DFT results

According to r2SCAN meta-GGA, cubic yttrium scandium sulfide (YSc6S8) (Fm-3m) has an average QTAIM atomic volume of Y of 13.6 Å³, an average QTAIM atomic volume of Sc of 10.7 Å³ and an average QTAIM atomic volume of S of 26.0 Å³.
At the r2SCAN meta-GGA level, monoclinic TlAlP2O7 (P21/c) shows a distance between the nearest phosphorus and oxygen atoms of 1.49 Å, a distance between the nearest aluminum and oxygen atoms of 1.86 Å and a distance between the nearest thallium and oxygen atoms of 2.81 Å.
According to r2SCAN meta-GGA, monoclinic KCuP2O6 (C2/c) has an electron occupation of the 2p subshell per oxygen atom of 4.9 and a normalized first moment of the occupied O 2p projected density of states about the VBM of -4.93 eV.
At the r2SCAN meta-GGA level, Ti4NiSi (P4/mcc) shows a shortest Ni–Ni bond length of 2.46 Å, a shortest Si–Si bond length of 2.46 Å and a distance between the nearest titanium and nickel atoms of 2.58 Å.
According to r2SCAN meta-GGA, YRu2B2 (Fddd) has a reflectance (λ = 450 nm) of 46 %, a reflectance (λ = 550 nm) of 51 %, a reflectance (λ = 633 nm) of 52 % and a reflectance (λ = 650 nm) of 53 %.
According to r2SCAN meta-GGA, monoclinic Ca2(C2O4)Cl2·2H2O (C2/m) has a stiffness matrix element C11 of 148 GPa, a stiffness matrix element C12 of 41.9 GPa, a stiffness matrix element C13 of 23.2 GPa, a stiffness matrix element C22 of 99.0 GPa, a stiffness matrix element C23 of 20.1 GPa and a stiffness matrix element C33 of 58.5 GPa.
At the r²SCAN+rVV10 level, triclinic C14H26N2O12Zn (P-1) shows a volume of 8.6 Å³ per atom.
At the r2SCAN meta-GGA level, orthorhombic CaMg4Rh intermetallic (Pmma) shows a ρλ figure of merit along the worst transport axis of 21.4 ×10⁻¹⁶ Ω m².
At the r2SCAN meta-GGA level, monoclinic sodium erbium thulium oxide (Na3Er2TmO6) (C2/m) shows a distance between the nearest thulium and oxygen atoms of 2.24 Å, a distance between the nearest erbium and oxygen atoms of 2.26 Å and a distance between the nearest sodium and oxygen atoms of 2.49 Å.
According to HSE06 hybrid DFT, triclinic bismuth magnesium oxide (Bi4MgO8) (P-1) has a calculated lowest direct bandgap of 1.86 eV, a calculated band gap including spin-orbit coupling of 1.68 eV and a calculated min. direct gap (incl. SOC) of 1.83 eV.
According to r2SCAN meta-GGA, orthorhombic BaZnGa intermetallic (Cmce) has a Ba 5d partial density of states at the Fermi level per eV per Ba atom of 0.78, a Zn 3d partial density of states at the Fermi level per eV per Zn atom of 0.014, a Ga 4s partial density of states at the Fermi level per eV per Ga atom of 0.055 and a Ga 4p partial density of states at the Fermi level per eV per Ga atom of 0.95.
At the r2SCAN meta-GGA level, Sc6AuGa5 (Cmmm) shows a reflectance (λ = 450 nm) of 51 %, a reflectance (λ = 550 nm) of 55 %, a reflectance (λ = 633 nm) of 55 % and a reflectance (λ = 650 nm) of 55 %.
According to HSE06 hybrid DFT, triclinic BaAsO3 (P1) has a calculated lowest direct bandgap of 5.13 eV and a calculated band gap including spin-orbit coupling of 4.92 eV.
According to r²SCAN+rVV10 shifted to the HSE06 gap, monoclinic Rb4Br3F (P2/c) has a direct optical absorption onset E_onset at 1 μm⁻¹ of 5.46 eV, a calculated onset energy in excess of the band gap E_g of 0.10 eV, a direct optical absorption onset E_onset at 10 μm⁻¹ of 6.65 eV, a direct-transition absorption coefficient α(589 nm) of 0.00 per μm and a limiting efficiency of a 0.5-micrometre-thick solar cell based on the direct absorption spectrum of 0.0 %.
At the r2SCAN meta-GGA level, hexagonal NbRhZn intermetallic (P-62m) shows an unscreened plasma energy of the conduction electrons of 3.83 eV, a lowest unscreened intraband plasma energy over electric-field directions of 3.14 eV, a lowest plasmon excitation energy of 14.28 eV, a solar absorptivity of the opaque material of 40 %, a visible transmittance T_vis at a film thickness of 10 nm of 16 % and a spectral extent of optical hyperbolicity of 0.00 eV.
At the r2SCAN meta-GGA level, tetragonal calcium rhodium gallium phosphide (Ca2Rh5GaP2) (P4/mbm) shows a L* of 77, an a* value of -3, a CIELAB yellow-blue coordinate b* of 4 and a chroma C* of 4.
According to r2SCAN meta-GGA, cubic nickel zinc silicide (Ni2ZnSi) (Fm-3m) has a calculated band gap of 0.00 eV.
According to r2SCAN meta-GGA, monoclinic tantalum hydride (Ta3H2) (C2/m) has an electron occupation of the 5d subshell per tantalum atom of 4.1, a centroid of the occupied Ta 5d PDOS (E_F = 0) of -2.14 eV, an electron occupation of the 1s subshell per hydrogen atom of 1.1 and a centroid of the occupied H 1s PDOS (E_F = 0) of -7.52 eV.
According to r2SCAN meta-GGA, orthorhombic LaCo2SbN (Cmcm) has a stiffness matrix element C11 of 197 GPa, a stiffness matrix element C12 of 83.2 GPa, a stiffness matrix element C13 of 107 GPa, a stiffness matrix element C22 of 200 GPa, a stiffness matrix element C23 of 50.7 GPa and a stiffness matrix element C33 of 187 GPa.
According to r²SCAN+rVV10, monoclinic C3H6N10O (P21/c) has an average QTAIM atomic volume of C of 5.2 Å³, an average QTAIM atomic volume of H of 2.6 Å³, an average QTAIM atomic volume of O of 15.0 Å³ and an average QTAIM atomic volume of N of 14.3 Å³.
At the r2SCAN meta-GGA level, tetragonal Sr2Cr2OSe2F2 (I4/mmm) shows an E_hull of 56 meV/atom, a cohesive energy per atom of 4.74 eV/atom and a ρ_calc of 5.18 g/cc.
According to r2SCAN meta-GGA, Ti2NbAl3 (Cmmm) has a plasma frequency of 4.81 eV, a root mean square (RMS) electron velocity on the Fermi surface of 4.93 ×10⁵ m/s, a figure of merit ρ_0λ of 10.9 ×10⁻¹⁶ Ω m², a lowest plasma frequency ω_p of 4.52 eV, a largest principal plasma frequency of 5.19 eV and a resistivity scaling figure of merit ρλ for the best axis of 9.89 ×10⁻¹⁶ Ω m².
At the r2SCAN meta-GGA level, rhombohedral Ti4Ni3Rh intermetallic (R-3m) shows an enthalpy of formation of -0.45 eV/atom.
At the r2SCAN meta-GGA level, orthorhombic lithium magnesium gold sulfide (LiMgAuS2) (Pccm) shows a calculated min. direct gap (incl. SOC) of 2.53 eV.